amorphous SiO2 between Ru(0001) electrodes with 1.1 more O per nm², added O atom (bonded to 4 Ru at 1.91 to 1.93 Å; 3.5 Å into the electrode from the electrode's outer plane) at interstitial O (3.5 Å into the electrode from the electrode's outer plane) in a stack by r²SCAN ΔSCF (remark: atoms' shifts narrowly missed their lab check; one small model of the interface; the shift's zero is unsure by a few tenths of an eV; includes this model's interface dipole) -> O 1s CLS vs. the mean BE 3–5.5 Å from the metal in defect-free a-SiO2 -0.60 eV
amorphous oxide with a metal composition of In:Ga:Zn = 10:1:1, O atom (neighbours In at 2.12 Å (which has 5 O), In at 2.13 Å (6 O), In at 2.22 Å (4 O), In at 2.52 Å (6 O); 3.56 Å from the defect) at an O vacancy holding one H (charge -1; as H on metal; the missing O was bonded to 3 In; nearest metals In at 1.8 Å, In at 2.2 Å, In at 2.2 Å, In at 2.9 Å and In at 3.6 Å) by r²SCAN ΔSCF (remark: not checked against measurements; a learned potential made the glass; it may ionize in a larger cell; metals trap two of the electrons, and in HSE06 such forms are almost never as stable as charge +1; without the cell's charged background, about 0.2 eV higher per unit of positive charge) -> core-electron binding energy shift ΔCEBE of O 1s from the O mean in the defect-free film -0.63 eV
Si4O5N2 on Si(001), O atom (bonded to 3 Si at 1.75 to 1.85 Å; 0.1 Å from the defect's centre; 0.3 Å into the amorphous Si4O5N2 from the interface) at an N vacancy (charge +1; 0.4 Å into the amorphous Si4O5N2 from the interface) in a stack by r²SCAN ΔSCF on HSE06 geometries (remark: atoms' shifts narrowly missed their lab check; one small model of the interface; atoms move off their sites) -> O 1s CLS vs. the same atom with the defect absent 1.87 eV
amorphous In-Zn-O with In:Zn = 2:1, O atom (neighbours In at 2.04 Å (which has 4 O), In at 2.10 Å (5 O), In at 2.34 Å (5 O), In at 2.47 Å (6 O); 2.39 Å from the defect) at an O vacancy (charge +2; the missing O was bonded to 3 In and 1 Zn; nearest metals In at 2.3 Å, In at 2.3 Å, In at 2.6 Å, Zn at 2.7 Å and In at 3.3 Å) by HSE06 ΔSCF on r²SCAN geometries (remark: not checked against measurements; a learned potential made the glass; includes a lasting rearrangement of the glass; without the cell's charged background, about 0.2 eV higher per unit of positive charge) -> core-electron binding energy shift ΔCEBE of O 1s from the O mean in the defect-free film 0.42 eV
amorphous In-Zn-O with In:Zn = 1:2, O atom (of a hydroxyl; neighbours Zn at 1.96 Å (which has 5 O), Zn at 2.02 Å (4 O), Zn at 2.03 Å (4 O); H at 0.968 Å; 0.97 Å from the defect) at interstitial H (charge +1; as a hydroxyl; nearest metals Zn at 2.5 Å, Zn at 2.6 Å, Zn at 2.6 Å, Zn at 2.7 Å and Zn at 2.9 Å) by r²SCAN ΔSCF (remark: a learned potential made the glass; without the cell's charged background, about 0.2 eV higher per unit of positive charge) -> core-electron binding energy shift ΔCEBE of O 1s from the O mean in the defect-free film 1.91 eV
a-Al2O3-coated a-In3GaZn2O8, O atom (bonded to 2 Ga at 1.89 Å and 1 In at 2.15 Å; 4.5 Å from the defect's centre; 1.1 Å into the amorphous In3GaZn2O8 from the interface) at an O vacancy (charge +2; 1.1 Å into the amorphous In3GaZn2O8 from the interface) in a stack by HSE06 ΔSCF (remark: atoms' shifts narrowly missed their lab check; one small model of the interface; includes a wider rearrangement of the stack; not converged with the cell's size) -> O 1s CLS vs. the same atom with the defect absent 1.33 eV
amorphous oxide with a metal composition of In:Ga:Zn = 2:1:2, O atom (neighbours Ga at 1.93 Å (which has 4 O), Ga at 1.93 Å (4 O), Zn at 2.00 Å (4 O), Zn at 2.05 Å (2 O); 2.86 Å from the defect) at an O vacancy with one H 2.2 Å away (charge -1; as H on metal; the missing O was bonded to 2 In and 1 Zn; the metals nearest to the vacant site are Zn at 1.7 Å, In at 2.0 Å, In at 2.4 Å, Zn at 2.9 Å and Ga at 3.5 Å) by r²SCAN ΔSCF (remark: not checked against measurements; a learned potential made the glass; metals trap two of the electrons, and in HSE06 such forms are almost never as stable as charge +1; without the cell's charged background, about 0.2 eV higher per unit of positive charge) -> core-electron binding energy shift ΔCEBE of O 1s from the O mean in the defect-free film 1.08 eV
m-HfO2(010) clad between Mo(110) electrode layers, O atom (bonded to 2 Hf at 2.08 to 2.10 Å and 2 Mo at 2.15 to 2.23 Å; 2.9 Å from the defect's centre; 1.8 Å into the monoclinic HfO2(010) from the electrode's outer plane) at N on O's site (1.4 Å outside the electrode's outer plane) in a stack by r²SCAN ΔSCF (remark: atoms' shifts narrowly missed their lab check; one small model of the interface; the shift's zero is unsure by a few tenths of an eV) -> O 1s CLS vs. the average BE 3–5.5 Å from the metal in defect-free m-HfO2(010) -0.26 eV
low-cristobalite SiO2(101) with surface chlorine at an areal density of 4.9 nm⁻², O atom (in O3; bonded to O, and to Si of the surface) of reacted O3 (turned into ClO3 (with Cl from the slab, on Si)), surface coverage 0.61 nm⁻² by r²SCAN ΔSCF on r²SCAN+rVV10 geometries (remark: not checked against measurements; other products may be lower; less sure, as electrons probably drifted into a level that the hole pulls down) -> O 1s binding energy minus that of O bonded to O in gaseous O3 -3.38 eV, final-state effect on the oxygen 1s core-level shift from oxygen bonded to another O atom in an isolated O3 molecule -2.35 eV
amorphous In-Ga-Zn oxide (In:Ga:Zn = 2:3:1), O atom (neighbours Ga at 1.91 Å (which has 4 O), In at 2.10 Å (5 O), In at 2.17 Å (6 O), Zn at 2.19 Å (5 O); 2.64 Å from the defect) at an O vacancy holding one H (charge -1; as H on metal; the missing O was bonded to 1 In, 2 Ga and 1 Zn; nearest metals Ga at 1.6 Å, Ga at 1.8 Å, Zn at 2.5 Å, In at 2.8 Å and Ga at 3.3 Å) by r²SCAN ΔSCF (remark: not checked against measurements; a learned potential made the glass; metals trap two of the electrons, and in HSE06 such forms are almost never as stable as charge +1; without the cell's charged background, about 0.2 eV higher per unit of positive charge) -> core-electron binding energy shift ΔCEBE of O 1s from the O mean in the defect-free film -0.91 eV
amorphous Ga-Zn-O with Ga:Zn = 2:1, O atom (neighbours Ga at 1.83 Å (which has 4 O), Zn at 1.89 Å (4 O), Zn at 1.90 Å (4 O); 2.83 Å from the defect) at an O vacancy holding one H (charge +1; as H on metal; the missing O was bonded to 2 Ga and 1 Zn; nearest metals Ga at 1.7 Å, Zn at 3.0 Å, Ga at 3.0 Å, Ga at 3.2 Å and Ga at 3.5 Å) by r²SCAN ΔSCF (remark: not checked against measurements; a learned potential made the glass; includes a lasting rearrangement of the glass; without the cell's charged background, about 0.2 eV higher per unit of positive charge) -> core-electron binding energy shift ΔCEBE of O 1s from the O mean in the defect-free film -0.24 eV
clean Ti(0001) surface, O atom (in CHO2; bonded to C, and to 3 Ti of the surface; one of 2 alike) of reacted HCOOH (split into CHO2 (on Ti) and H (on Ti)), surface coverage 0.84 nm⁻² by r²SCAN ΔSCF on r²SCAN+rVV10 geometries (remark: not checked against measurements; other products may be lower) -> O 1s BE shift (after adding the work function of the surface without adsorbates, reference: O attached to C in HCOOH vapor) -2.15 eV, O 1s BE shift, initial-state part (adsorbate-free surface WF added, reference: O bonded to C in gas-phase HCOOH) 1.92 eV, electronic relaxation part of the work-function-corrected oxygen 1s XPS shift vs. O attached to C in HCOOH vapour (Φ of the adsorbate-free surface added) -4.07 eV
amorphous In-Ga-Zn oxide (In:Ga:Zn = 3:2:1), O atom (neighbours Ga at 1.88 Å (which has 4 O), In at 2.13 Å (6 O), In at 2.26 Å (6 O)), defect-free, quenched sample 5 by LAK ΔSCF on r²SCAN geometries (remark: not checked against measurements; a learned potential made the glass) -> core-electron binding energy shift ΔCEBE of O 1s from the O mean in the defect-free film -0.12 eV
hexagonal La2O3(0001) hydroxylated to 10.0 OH groups/nm², surface O atom (bonded to H and 2 La, and to Al of the adsorbate; donating an H bond to O; 0.2 Å above the adsorbate-free surface's top heavy atom) beside the adsorbed product of the step O-H* + AlMe2Cl → O-AlMeCl* + CH4, surface coverage 0.83 nm⁻² by PBEsol ΔSCF on r²SCAN+rVV10 geometries (remark: its lab check passed, but had no case like this; one of several forms of this termination; the surface is metastable, as it has a lower form; the substrate's O line converged slowly; the product may have lower forms; a little less sure, as it converged slowly) -> EB(O 1s) − EB(substrate O 1s) 2.85 eV
amorphous Ga-Zn oxide (Ga:Zn = 1:1), O atom (neighbours Zn at 1.93 Å (which has 4 O), Ga at 1.95 Å (4 O), Zn at 2.07 Å (4 O), Zn at 2.16 Å (4 O)), defect-free, quenched sample 8 by HSE06 ΔSCF on r²SCAN geometries (remark: not checked against measurements; a learned potential made the glass) -> core-electron binding energy shift ΔCEBE of O 1s from the O mean in the defect-free film 0.15 eV
amorphous InGaZnO4 (cooled at 270 K/ps), hydroxyl's O at interstitial H (charge +1) by r²SCAN ΔSCF (remark: a learned potential made the glass; without the cell's charged background, about 0.2 eV higher per unit of positive charge; some sites include a lasting rearrangement of the glass) -> mean O 1s binding energy of 36 sites minus that of all O atoms in the defect-free film 1.58 eV, O 1s binding energy minus its mean over O atoms in the defect-free film, lowest of 36 sites 0.35 eV, O 1s core-level binding energy shift relative to the O average in the defect-free film (maximum over 36 sites) 2.48 eV, O 1s core-level binding energy shift relative to the O average in the defect-free film, averaged over the 7 sites bonded to 2 In and 1 Zn 1.39 eV
amorphous Ga-Zn oxide (Ga:Zn = 5:1), O atom (neighbours Ga at 1.85 Å (which has 4 O), Ga at 1.87 Å (4 O), Zn at 2.00 Å (4 O); 2.5 Å from the defect) at an O vacancy holding one H (charge +1; as H on metal; the missing O was bonded to 2 Ga and 1 Zn; nearest metals Ga at 1.7 Å, Zn at 2.0 Å, Ga at 2.5 Å, Ga at 2.8 Å and Ga at 3.2 Å) by r²SCAN ΔSCF (remark: not checked against measurements; a learned potential made the glass; without the cell's charged background, about 0.2 eV higher per unit of positive charge) -> core-electron binding energy shift ΔCEBE of O 1s from the O mean in the defect-free film 0.40 eV
amorphous HfO2 on amorphous Al2O3, O atom (bonded to 3 Al at 1.77 to 1.83 Å; 2.3 Å from the defect's centre; 3.7 Å into the amorphous Al2O3 from the interface) at an O vacancy (charge 0; 3.1 Å into the amorphous Al2O3 from the interface) in a stack by HSE06 ΔSCF (remark: atoms' shifts narrowly missed their lab check; one small model of the interface) -> O 1s CLS vs. the same atom with the defect absent 0.00 eV
(0001)-oriented α-Al2O3 with its surface hydroxylated to 15.3 bridging OH per nm², O atom (in CH3AlClO3; bonded to C and O; accepting an H bond from O) of the adsorbed product of the step O-AlMeCl* + O3 → O-AlCl(OOOMe)* (earlier: AlMe2Cl monomer binds at O-H and loses Me as CH4), surface coverage 0.73 nm⁻² by r²SCAN ΔSCF on r²SCAN+rVV10 geometries (remark: not checked against measurements; the product may have lower forms; less sure, as electrons probably drifted into a level that the hole pulls down) -> O 1s binding energy minus that of O bonded to O in gaseous O3 -4.32 eV, final-state effect on the oxygen 1s core-level shift from oxygen bonded to another O atom in an isolated O3 molecule -2.01 eV
α-quartz GeO2 [P3121], vacancy of O next to a vacancy of O, charge +2, atom: O with 3 Ge at 1.88 to 1.92 Å, 1.9 Å from the defect by HSE06 ΔSCF on r²SCAN geometries (remark: such values missed their lab check; an unsure alignment) -> O 1s core-level binding energy shift from the defect-free crystal 2.39 eV
amorphous oxide with a metal composition of In:Ga:Zn = 1:3:2, O atom (of a hydroxyl; neighbours Ga at 1.95 Å (which has 4 O), Zn at 2.00 Å (5 O), Zn at 2.22 Å (4 O); H at 1.003 Å; 1.0 Å from the defect) at interstitial H (charge +1; as a hydroxyl; nearest metals Ga at 2.3 Å, Zn at 2.4 Å, Zn at 2.5 Å, Zn at 2.7 Å and Ga at 2.9 Å) by LAK ΔSCF on r²SCAN geometries (remark: a learned potential made the glass; includes a lasting rearrangement of the glass; without the cell's charged background, about 0.2 eV higher per unit of positive charge) -> core-electron binding energy shift ΔCEBE of O 1s from the O mean in the defect-free film 1.79 eV
clean Al(111) surface, O atom (in C12H10Co2O6; bonded to C; one of 4 alike) of reacted dicobalt hexacarbonyl tert-butylacetylene (rearranged), surface coverage 0.91 nm⁻² by r²SCAN ΔSCF on r²SCAN+rVV10 geometries (remark: not checked against measurements; other products may be lower) -> ΔEB(O 1s) + Φ(adsorbate-free surface), relative to gaseous Co2(CO)6(HC≡CtBu), O bonded to C -2.51 eV, initial-state part of the O 1s shift (relative to O bonded to C in gaseous CCTBA, after adding the adsorbate-free surface's work function) -0.55 eV, final-state (screening) part of the O 1s shift (relative to O bonded to C in gaseous CCTBA, after adding the adsorbate-free surface's work function) -1.96 eV
SiO2 on the polar faces of GaN, O atom (bonded to 2 Si at 1.59 to 1.60 Å with an angle of 154°; 4.3 Å from the defect's centre; 1.4 Å into the amorphous SiO2 from the interface at the N face (000-1) of GaN) at an O vacancy (charge 0; 1.3 Å into the amorphous SiO2 from the interface at the N face (000-1) of GaN) in a stack by PBEsol ΔSCF on HSE06 geometries (remark: atoms' shifts narrowly missed their lab check; one small model of the interface) -> O 1s CLS vs. the same atom with the defect absent 0.02 eV, initial-state O 1s binding energy shift relative to the same atom in the defect-free structure 0.02 eV, final-state component of the O 1s CLS vs. the same atom in the defect-free cell 0.00 eV
HfO2/SiO2 on Si(110), O atom (bonded to 3 Hf at 1.97 to 2.66 Å; 2.8 Å from the defect's centre; 2.5 Å into the amorphous HfO2 from the SiO2/HfO2 interface nearest the channel's upper face) at an O vacancy (charge 0; 2.9 Å into the amorphous HfO2 from the SiO2/HfO2 interface nearest the channel's upper face) in a stack by r²SCAN ΔSCF on HSE06 geometries (remark: atoms' shifts narrowly missed their lab check; one small model of the interface; includes this model's interface dipole; not converged with the cell's size) -> O 1s core-level shift (CLS) referenced to the mean binding energy within the a-SiO2 on the channel's upper side in the absence of the defect -2.23 eV
amorphous In-Ga oxide (In:Ga = 1:1), O atom (of a hydroxyl; neighbours Ga at 2.09 Å (which has 4 O), In at 2.40 Å (6 O), In at 2.40 Å (6 O); H at 0.973 Å; 0.97 Å from the defect) at interstitial H (charge -1; as a hydroxyl; nearest metals Ga at 2.6 Å, In at 2.6 Å, In at 2.6 Å, Ga at 3.1 Å and In at 3.2 Å) by r²SCAN ΔSCF (remark: a learned potential made the glass; it may ionize in a larger cell; metals trap two of the electrons, and in HSE06 such forms are almost never as stable as charge +1; includes a lasting rearrangement of the glass; without the cell's charged background, about 0.2 eV higher per unit of positive charge) -> core-electron binding energy shift ΔCEBE of O 1s from the O mean in the defect-free film 0.70 eV
HfO2/Si(001), O atom (bonded to 4 Hf at 2.16 to 2.22 Å; 4.1 Å from the defect's centre; 3.5 Å into the amorphous HfO2 from the interface) at an O vacancy (charge 0; 1.0 Å into the amorphous HfO2 from the interface) in a stack by PBEsol ΔSCF on HSE06 geometries (remark: atoms' shifts narrowly missed their lab check; one small model of the interface) -> O 1s chemical shift from the average binding energy in the bulk-like region of the amorphous HfO2 in the absence of the defect 0.45 eV, initial-state (IS) core-level shift ΔEIS of O 1s, with the mean binding energy inside the defect-free amorphous HfO2 taken as zero 0.54 eV, O 1s final-state shift, referenced to the mean peak position in the interior of the pristine amorphous HfO2 -0.09 eV
amorphous HfO2 on monolayer WS2, O atom (bonded to 3 Hf at 2.02 to 2.07 Å; 5.0 Å from the defect's centre; 4.8 Å into the amorphous HfO2 from the other interface) at an O vacancy (charge 0; 4.2 Å into the amorphous HfO2 from the interface) in a stack by r²SCAN ΔSCF on HSE06+D3(BJ) geometries (remark: atoms' shifts narrowly missed their lab check; one small model of the interface) -> O 1s chemical shift from the average binding energy in the bulk-like region of the amorphous HfO2 in the absence of the defect 0.29 eV
fluorinated wurtzite ZnO(10-10) slab, 11.9 F per nm², O atom (bonded to H and C, and to Zn of the surface; donating an H bond to O) of intact adsorbed MeOH, surface coverage 0.75 nm⁻² by PBEsol ΔSCF on r²SCAN+rVV10 geometries (remark: not checked against measurements; the surface is metastable, as it has a lower form) -> O 1s XPS chemical shift referenced to gaseous methanol (O bonded to H and C) -0.22 eV
amorphous oxide with a metal composition of In:Ga:Zn = 2:1:3, O atom (of a hydroxyl; neighbours Ga at 1.91 Å (which has 4 O), Zn at 2.23 Å (5 O), In at 2.30 Å (6 O); H at 1.012 Å; 1.01 Å from the defect) at interstitial H (charge +1; as a hydroxyl; nearest metals Ga at 2.2 Å, Zn at 2.4 Å, Zn at 2.6 Å, Ga at 2.9 Å and In at 2.9 Å) by HSE06 ΔSCF on r²SCAN geometries (remark: a learned potential made the glass; without the cell's charged background, about 0.2 eV higher per unit of positive charge) -> core-electron binding energy shift ΔCEBE of O 1s from the O mean in the defect-free film 1.75 eV
2H-MoS2 [P63/mmc], F on S's site next to O on S's site, 2H polytype, at the measured lattice, charge -1, atom: O with 3 Mo at 1.99 to 2.06 Å and 1 F at 2.55 Å, part of the defect by PBEsol ΔSCF on r²SCAN geometries (remark: such values missed their lab check) -> O 1s binding energy minus that of oxygen substituting for sulfur in charge state 0 -0.29 eV
Al2O3 on (0001) Al0.25Ga0.75N, O atom (bonded to 3 Al at 1.74 to 1.90 Å; 2.2 Å from the defect's centre; 3.0 Å into the amorphous Al2O3 from the interface at the Ga face (0001) of Al0.25Ga0.75N) at an O vacancy (charge 0; 3.6 Å into the amorphous Al2O3 from the interface at the Ga face (0001) of Al0.25Ga0.75N) in a stack by HSE06 ΔSCF (remark: atoms' shifts narrowly missed their lab check; one small model of the interface; the glass has partly ordered) -> O 1s CLS vs. the same atom with the defect absent 0.10 eV
amorphous oxide with a metal composition of In:Ga:Zn = 1:2:1, O atom (neighbours Ga at 1.79 Å (which has 3 O), Ga at 1.87 Å (4 O), Zn at 2.01 Å (4 O); 3.62 Å from the defect) at an O vacancy (charge +2; the missing O was bonded to 1 In, 1 Ga and 1 Zn; nearest metals In at 2.1 Å, Zn at 2.3 Å, Ga at 2.6 Å, Ga at 3.7 Å and Ga at 3.9 Å) by r²SCAN ΔSCF (remark: not checked against measurements; a learned potential made the glass; without the cell's charged background, about 0.2 eV higher per unit of positive charge) -> core-electron binding energy shift ΔCEBE of O 1s from the O mean in the defect-free film 0.68 eV